First-principles data

- CH3C(CH)C(CH)CH3 adsorbed on RuAl(110) exposing both Al and Ru atoms: rev-vdW-DF2 closest C(ads)–Ru(surf) contact 2.06 Å, closest C(ads)–Al(surf) contact 2.17 Å, closest H(ads)–Ru(surf) contact 1.88 Å, d_C–H of the adsorbed species 1.19 Å, longest intra-adsorbate C-C bond length 1.50 Å